DFT results

1. amorphous form of InGaZnO4, O atom (bonded to 3 In; 3.83 Å from the defect) at an O vacancy (charge +2; the missing O was bonded to 1 In, 1 Ga and 2 Zn; nearest metals Zn at 1.9 Å, Ga at 2.4 Å, Zn at 2.5 Å, In at 2.6 Å and Ga at 3.4 Å): r²SCAN (remark: not checked against measurements; a learned potential made the glass; includes a lasting rearrangement of the glass; without the cell's charged background, about 0.2 eV higher per unit of positive charge; with the core hole its sign may differ) ΔEB(O 1s, initial state) with respect to the pristine-film O average 0.55 eV, initial-state oxygen 1s core-electron binding energy minus that of the same atom without the defect 0.42 eV